We ran HSE on Ni substituting for Hf (Ni_Hf) in zircon-type hafnium(IV) silicate (lowest-energy configuration for each charge state) (remark: not checked against measurements) and found that its (-/2-) thermodynamic transition level above the valence band edge is 1.65 eV, its pressure coefficient of the (-1/-2) transition level relative to the valence band maximum is 36 meV/GPa and its pressure derivative of the (-1/-2) level depth below the conduction-band minimum is -11 meV/GPa.
We ran r²SCAN on Na substituting for Cd (Na_Cd) in zinc-blende cadmium(II) telluride (lowest-energy configuration for each charge state) (remark: not checked against measurements) and found that its diagonal component of the isotropic elastic dipole tensor, P11 = P22 = P33 (charge state -1, EF at VBM, positive for lattice expansion) is 1.8 eV.
We ran HSE06-D3(BJ)//r2SCAN+rVV10 on the etch step (*NH)(*O)2SiF + H2O(g) → (*O)2SiF(OH)···*NH2 (H2O adding across the Si-N back bond; NH in place of one of the site's O neighbours) on OH-terminated α-cristobalite SiO₂(101) (4.9 single silanols/nm²) (1.63 nm² surface cell) (remark: not checked against measurements) and found that its adsorption energy before reaction (negative if bound) is -0.65 eV and its energy of reaction, separated reactants to product is -0.12 eV.
When the exchange reaction WBr₅(g) + SiH(CH₃)₃(g) → WHBr₄(g) + SiBr(CH₃)₃(g) is calculated with transition-state theory with Eckart tunneling on ωB97M-V//ωB97X-D3(BJ) (remark: not checked against measurements; strong spin-orbit coupling is left out), the log10 k at 100 °C (high-pressure limit, k in cm³ molecule⁻¹ s⁻¹) is -17.8, the log10 k at 200 °C (high-pressure limit, k in cm³ molecule⁻¹ s⁻¹) is -17.4, the log10 k at 300 °C (high-pressure limit, k in cm³ molecule⁻¹ s⁻¹) is -17.0 and the log10 k at 400 °C (high-pressure limit, k in cm³ molecule⁻¹ s⁻¹) is -16.8.
We ran rev-vdW-DF2//r2SCAN+rVV10 on N₂O adsorbed on fluorinated rutile SnO₂(110) with 4.7 terminal and 4.7 bridging F per nm² (non-dissociative adsorption, θ = 0.78 nm⁻²) (remark: not checked against measurements; depends on the slab's thickness) and found that its E_slab+ads − E_slab − E_ads,free is -0.21 eV.
When C GB diffusion in bcc Ta (along the Σ3(111)[11̄0] STGB) is calculated with r²SCAN (remark: this method missed its lab check), the diffusion activation energy along [11̄0], including any defect formation is 2.33 eV, the diffusion activation energy along [112̄], including any defect formation is 2.33 eV, the activation energy in the easiest direction minus the bulk value is 0.75 eV and the activation energy of the triple product sδD_gb minus that of bulk diffusion (easiest direction) is -0.06 eV.
We ran HSE on a Ti–H defect pair (Ti_Hf–Hᵢ) in polar orthorhombic hafnium(IV) oxide [Pca2₁] (lowest-energy configuration for each charge state) (remark: not checked against measurements) and found that its lowest principal elastic dipole moment at charge +1 and EF = Ev (positive sign: defect expands the lattice) is -10.5 eV, its intermediate principal double-force moment of the defect (elastic dipole, positive = expansive), charge +1, Fermi level at the top of the valence band is -1.9 eV and its maximum eigenvalue of the elastic dipole tensor Pij for q = +1 and EF = E_VBM (positive = expansive) is -1.2 eV.
When the reaction Ni(C2H5)Cl* + H* → NiCl* + C2H6* on Al-terminated Ni2Al3(10-11) is calculated with rev-vdW-DF2 (remark: this method missed its lab check; the saddle is only one stage's, and another may be higher; DFT didn't follow the whole path), the E_act vs. separately adsorbed reactants is 0.95 eV.
We ran LAK on r2SCAN geometries on an O atom (bonded to 1 In, 1 Ga and 1 Zn; 3.26 Å from the defect) at interstitial H (charge +1; as a hydroxyl; nearest metals Ga at 2.5 Å, In at 2.7 Å, In at 2.9 Å, Zn at 3.1 Å and Ga at 3.1 Å) in a-InGaZnO (In:Ga:Zn = 2:3:1) (remark: such values missed their lab check; a learned potential made the glass) and found that its C_Q(¹⁷O) is 4.08 MHz.
We ran GGA-PBEsol on wurtzite-structure Zn₀.₆₇Mg₀.₃₃O with 4.17% cation-site occupancy by silicon and 4.17% charge-compensating metal-site vacancies (fully relaxed Zn₂₈Mg₁₆Si₂O₄₈ supercell, one special quasi-random structure) (remark: not checked against measurements) and found that its static relative permittivity εr normal to c at constant strain is 8.19 and its static relative permittivity εr along c at constant strain is 9.33.
We ran ωB97M-V/C-PCM//B3LYP-D4 on NH₂O⁻ attack on a Si(OH)₃-GeH₃ cluster representing SiGe with Si–Ge bond rupture in aqueous medium (with 3 extra explicit water molecules and 1 M etchant, via an associative route) (remark: this method missed its lab check) and found that its ΔG of the product complex vs. separated reactants (25 °C) is -106.2 kJ/mol.
We ran r²SCAN on a freestanding 0.97-nm-thick (010)-oriented thin film of hafnium disilicide [Cmcm] (6-atomic-layer slab, Si-terminated on both sides, unrelaxed spacing of 2.10 Å to the subsurface Hf layer) (remark: not checked against measurements) and found that its energy per atom relative to the bulk crystal at 0 K (excess atoms referenced to diamond-structure Si) is 0.426 eV per atom and its 0 K surface excess energy per nominal area with a diamond-cubic silicon reservoir for off-stoichiometric atoms is 2.05 J/m2.
We ran HSE06 ΔSCF on r2SCAN geometries on an In atom (with a share of the trapped electrons; neighbours O at 2.06, 2.07, 2.23 and 2.27 Å; nearest metal In at 2.66 Å; 2.91 Å from the defect) at interstitial H (charge -1; as a hydroxyl; nearest metals Zn at 2.4 Å, Zn at 2.5 Å, In at 2.9 Å, Zn at 3.0 Å and In at 3.1 Å) in amorphous In-Zn oxide (In:Zn = 1:2) (remark: not checked against measurements; a learned potential made the glass; it may ionize in a larger cell; metals trap two of the electrons, and in HSE06 such forms are almost never as stable as charge +1; includes a lasting rearrangement of the glass; without the cell's charged background, about 0.2 eV higher per unit of positive charge) and found that its ΔBE(In 3d) relative to the In mean in the defect-free film is -0.41 eV.
When As in an interstitial position (Asᵢ) in sinoite (disilicon dinitride oxide) (in the most stable geometry along its diffusion pathway) is calculated with DD-r2SCAN (remark: a rival form or path lies close; not checked against measurements), the V_rel (q = +1, EF = VBM) is 7.4 Å3 and the charge-state +1 relaxation volume, Fermi level pinned to the conduction band edge is 17.6 Å3.
We ran r2SCAN with a full core hole on an O atom (neighbours Ga at 1.80 Å (which has 4 O), Zn at 1.89 Å (4 O), Zn at 1.95 Å (4 O)) in a-InGaZnO (In:Ga:Zn = 1:3:6) (pristine, quenched model 8, 1 eV broadening, energies calibrated against the measured ZnO peak) (remark: not checked against measurements; a learned potential made the glass) and found that its absolute height of the 1st of 5 peaks in the oxygen K-edge absorption spectrum is 1.04 Mb, its O K-edge absorption cross section at the 2nd of 5 peaks is 0.93 Mb, its O K-edge XAS peak height (absolute cross section, 3rd of 5 peaks) is 0.57 Mb, its oxygen K-edge X-ray absorption cross section at peak 4 of 5 is 0.43 Mb and its oxygen K-edge X-ray absorption cross section at peak 5 of 5 is 0.43 Mb.
We ran rev-vdW-DF2 on the reaction Ru(PF3)4* → Ru(PF3)3* + PF3* on Al/Ru-terminated RuAl(110) (remark: this method puts whole depositions too far uphill) and found that its reaction energy at infinite separation of the adsorbed species is -0.76 eV.
We ran DLPNO-CCSD(T)/CBS//B3LYP-D4 plus ωB97M-V/SMD solvation on hydrolytic cleavage of the silicon–oxygen bond of the SiO₂ model compound Si(OSiH₃)F₂-OSiH₃ by H2O in an aqueous medium (+2 explicit H2O, pure H2O, associative) (remark: this method missed its lab check; in ωB97M-V/SMD it lies below a neighboring minimum, so is no barrier from that side) and found that its Gibbs free energy of TS3 (H transfer) relative to the separated reactants at 25 °C is 60.1 kJ/mol and its relative Gibbs energy of TS4 (Si-O bond breaking, 25 °C, separated reactants set to zero) is 55.3 kJ/mol.
When B substituting for C complexed with vanadium substituting for Si in 4H-carborundum (4H polytype, charge -1, spin 1/2, on the quasi-cubic site of C and the quasi-cubic site of Si, about Cs symmetry, nucleus: C with 3 Si at 1.85 to 1.86 Å and 1 V at 1.97 Å, 1.97 Å from the atom with the most spin, mean of 2 alike) is calculated with HSE (remark: a mean over unlike nuclei or directions; sensitive to the k-mesh), the isotropic ¹³C hyperfine coupling constant is -17.2 MHz, the b(¹³C) (where A∥ = a + 2b) is 0.76 MHz, the Voronoi spin population of the atom is -0.008 electrons, the integrated s spin density inside the atomic PAW sphere is -0.003 electrons and the PAW-sphere p spin population of the atom is -0.015 electrons.
We ran r2SCAN ΔSCF on r2SCAN+rVV10 geometries on a C atom (in C2H6N; bonded to 3 H and N; one of 2 alike) of the adsorbed product of the step ZrCp(NMe2)3 → Zr(C5H5)(NMe2)2* + NMe2* on adsorbate-free wurtzite-type ZnO(101̄0) (adsorption density 0.75 nm⁻²) (remark: not checked against measurements; the product may have lower forms) and found that its ΔEB(C 1s) vs. gas-phase CpZr[N(CH3)2]3 (C bonded to 3 H and N) is -0.70 eV, its initial-state part of the C 1s shift (relative to C bonded to 3 H and N in gaseous ZrCp(NMe2)3) is 0.38 eV and its screening part of the C 1s XPS binding-energy shift relative to C bonded to 3 H and one N in gas-phase CpZr(NMe2)3 is -1.08 eV.
We ran harmonic transition-state theory on RPBE//rev-vdW-DF2 on the reaction SiCl4* → SiCl3* + Cl* on Si-terminated NiSi2(111) precovered with 8.7 Cl per nm² (1.15 nm² cell) (remark: the surface itself rearranges; the barrier may be too high, as the path starts above the reactants' lowest state; the layer rearranges into a higher form than its reference, and a lower one may exist; the barrier may be too low, as DFT didn't follow the whole path; may be too fast, as any rise to the separated fragments isn't counted; the reactant is unbound in this method, so this means little) and found that its lg(k_fwd/s⁻¹) at 200 °C is -28.2, its lg(k_fwd/s⁻¹) at 300 °C is -21.1 and its lg(k_fwd/s⁻¹) at 400 °C is -16.0.
We ran harmonic transition-state theory on RPBE//rev-vdW-DF2 on TaCl₅* → TaCl₄* + Cl* over Al-terminated Al₃Ta(110) in the presence of 3.6 CH₃CH(CH₂)CH₃ per nm² (surface cell area 1.4 nm²) (remark: the layer rearranges into a higher form than its reference, and a lower one may exist; may be too fast, as any rise to the separated fragments isn't counted) and found that its log10(reaction probability per collision from the gas) at 300 °C, site blocking by the layer ignored is -32.6.
We ran HSE06 on r2SCAN geometries on an O atom (bonded to 2 Ga and 1 Zn; 3.14 Å from the defect) at interstitial H (charge -1; as a hydroxyl; nearest metals Ga at 2.5 Å, In at 2.7 Å, In at 3.0 Å, Ga at 3.1 Å and Zn at 3.1 Å) in a-InGaZnO (In:Ga:Zn = 1:2:1) (remark: such values missed their lab check; a learned potential made the glass; it may ionize in a larger cell; metals trap two of the electrons, and in HSE06 such forms are almost never as stable as charge +1) and found that its C_Q(¹⁷O) is 5.27 MHz.
When a Ga atom (bonded to 4 O; 3.61 Å from the defect) at an O vacancy holding one H (charge -1; as H on metal; the missing O was bonded to 2 Ga and 2 Zn; nearest metals Ga at 1.8 Å, Zn at 2.2 Å, Ga at 2.4 Å, Zn at 3.3 Å and Ga at 3.6 Å) in a-InGaZnO (In:Ga:Zn = 1:3:2) is calculated with LAK on r2SCAN geometries (remark: such values missed their lab check; a learned potential made the glass; metals trap two of the electrons, and in HSE06 such forms are almost never as stable as charge +1), the gallium-71 quadrupolar coupling C_Q is -19.7 MHz.
When a Ca–Hf defect pair (Ca_La–Hf_Al) in rhombohedral lanthanum aluminium oxide [R3̄c] (q = 0) is calculated with r²SCAN, the Q_O (Bader, single atom at r = 1.5 Å from the defect centre) is -1.46 e, the Q_O (Bader, single atom at r = 1.8 Å from the defect centre) is -1.45 e, the Q_O (Bader, single atom at r = 2.0 Å from the defect centre) is -1.45 e, the average Bader charge of 3 O atoms 3.0 Å from the defect center is -1.56 e, the O QTAIM charge (single atom, 3.2 Å from the defect centre, lower-valued of 2 site types there) is -1.56 e and the partial charge q from Bader analysis of one O atom 3.2 Å away from the defect center, the higher in signed value of 2 types there is -1.46 e.